DFT results

Formula, Space group, Functional, Shortest wavelength at which a waveguide's dispersion is anomalous [nm]
ordered ZnTe0.8Se0.2, #156, "MPB, on r²SCAN+rVV10 with the gap of HSE06", 911